## Cu12GaGe3 (Fmm2)
DFT (PBEsol) results
density of states within about 0.4 eV of the Fermi energy: 0.282 states/eV per atom

## TiIrCoAl (P4mm), neutral Co vacancy, 32-atom cell
DFT (PBEsol) results
density of states within about 0.4 eV of the Fermi energy: 0.722 states/eV per atom
spin polarization P close to the Fermi level: 4.89 %
total magnetic moment per cell: 1.024 μB
highest spin moment of any atom: 0.477 μB

## VNi2Al3 (#123), (110) face, 7.8 Å thick layer
DFT (r2SCAN) results
density of states within about 0.2 eV of the Fermi energy: 0.615 states/eV per atom

## Pd8AuIn2 (#12)
HISS results
calculated band gap: 0.0 eV